Calculated properties

Q: What does PBEsol on HSE06 geometries give for a Be–Ti defect pair (Be_Ga–Ti_Ga) in monoclinic Ga2O3 (charge +1, spin 1/2, on the Ga site with 4 O at a mean 1.84 Å and the Ga site with 6 O at a mean 2.00 Å, about Cs symmetry, nucleus: Ga with 6 O at 1.91 to 2.10 Å, 2.1 Å from the atom with the most spin, mean of 2 alike)?
A: The ⁶⁹Ga nuclear quadrupole coupling eQV_zz/h is 16.2 MHz and the local spin population from Voronoi analysis is -0.006 electrons.

Q: What does HSE06-D3(BJ)//r2SCAN+rVV10 give for the etch step (*Ge)GeBr3 + HCl(g) → *GeH + GeBr3Cl(g) (HCl breaking the last Ge-Ge back bond; once the site has reacted with 2 Br2) on Ge(100)-(2×1), with one Br on each dimer atom (1.28 nm² cell) (remark: r2SCAN+rVV10 missed its lab check on barriers; a barrierless path may exist; a higher saddle may lie on the way; includes the strain of a crowded layer; may include the relief of strain in an etched pit; other bonds change too; the saddle covers only a later part of the step; the saddle covers only part of the step)?
A: The E(TS) − E(adsorbed products) is 2.17 eV.

Q: What does HISS give for an O vacancy near the interface of Si4O5N2 on Si(001) (0.3 Å into the amorphous Si4O5N2 from interface 1, total charge 0, reaction: Si-Si + H2S → Si-SH + H-Si) (remark: one path at one site in one model; not checked against measurements)?
A: The ETS − EIS is 2.43 eV, the reverse reaction barrier is 2.69 eV and the ΔE_rxn is -0.26 eV.

Task: estimate the r2SCAN result for Os replacing Ti in rutile TiO2 [P42/mnm, tetragonal] (net spin 2 μB at charge +2 and 3 μB at charge +1) (remark: depends on the cell's size).
Answer: mass-weighted lattice relaxation ΔQ between the +2 and +1 charge states 1.25 amu^½ Å and largest single-atom relaxation between charge states +2 and +1 0.07 Å

Task: estimate the LAK on r2SCAN geometries result for an O atom (bonded to 2 Ga and 1 Zn; 3.32 Å from the defect) at an O vacancy (charge +2; the missing O was bonded to 3 Ga and 1 Zn; nearest metals Ga at 1.9 Å, Ga at 2.3 Å, Zn at 2.5 Å, Ga at 2.8 Å and Ga at 3.0 Å) in non-crystalline Ga-Zn oxide of metal composition Ga:Zn = 5:1 (remark: such values missed their lab check; a learned potential made the glass; includes a lasting rearrangement of the glass).
Answer: ¹⁷O quadrupole coupling C_Q (eQV_zz/h) 5.06 MHz

Task: estimate the ωB97X-D3(BJ) result for gaseous BPhCl2 (name: dichloro(phenyl)borane).
Answer: ZPE 2.695 eV

Task: estimate the RPBE result for an ordered alloy with Mg substituting for 1 of 8 Ga atoms in GaN [P63mc, hexagonal] (wurtzite structure, neutral Ga7MgN8 cell of symmetry P3m1, in tension along [0001], other stresses relaxed).
Answer: true tensile stress σ at ε = 13.8% 24.5 GPa and true tensile stress σ at ε = 15% 18.4 GPa

Q: What does HSE06 ΔSCF on r2SCAN+rVV10 geometries give for a surface As atom (bonded to 3 Ga, and to Si of the adsorbate; 0.3 Å below the adsorbate-free surface's top heavy atom) beside the adsorbed product of the step Si2Cl6 → SiCl3* + SiCl3* (SiCl3 = trichlorosilyl) on clean GaAs(110) (coverage 0.74 per nm²) (remark: its lab check passed, but had no case like this; the product may have lower forms)?
A: The XPS chemical shift of As 3d5/2 from the substrate component is 0.76 eV.